Compound	Space group	Method	Remark	Formation energy per atom [eV atom⁻¹]
In2PSb	R3m	PBE	doubtful: it includes the strain energy of another functional's geometry	-0.13